[revPBE] Al2Co3Hf [P6/mmm]: ΔHf = -0.3 eV per atom
[PBE] MoNbB4 [Pmmm] (remark: doubtful: it includes the strain energy of another functional's geometry): ΔHf = -0.5 eV per atom
[PBE] PbYPTe [P4/mmm]: ΔHf = -0.7 eV per atom
[PW91] cesium manganese trichloride [R3m] (remark: doubtful: it includes the strain energy of another functional's geometry): ΔHf = -1.5 eV per atom [measured: CsMnCl3 (CsMnCl3-I, rhombohedral, R-3m): formation enthalpy = -228.8 kcal/mol (298 K, solution calorimetry)]
[PBE] Sn5SrBa4O15 [P4/mmm] (remark: doubtful: it includes the strain energy of another functional's geometry): ΔHf = -2.1 eV per atom
[PET-OMat-S (machine-learned potential)] TiWRuNi [P4mm]: ΔHf = -0.2 eV per atom
[r²SCAN] KScZr2O6 [P4/mmm] (remark: doubtful: it includes the strain energy of another functional's geometry): ΔHf = -3.2 eV per atom
[PBE] GaAlSc8N10 [R-3m]: ΔHf = -1.6 eV per atom